Simulation summary

Si segregant at the Al-terminated Ir(111)/α-Al2O3(0001) coincidence interface, most stable solute position, Γ = 1/0.77 atoms/nm², 3:1 interface supercell, twisted by 30°, Al2O3 lattice strained -1.1% and -1.1% / r²SCAN (remark: an idealized interface, with no sites tried inside the Al2O3) / nearest O neighbor distance of the Si solute: 1.76 angstrom / nearest Ir neighbor distance of the Si solute: 2.40 angstrom / Bader partial charge of the Si impurity atom: 2.55 e / V_Voronoi of the Si solute: 9.3 Å³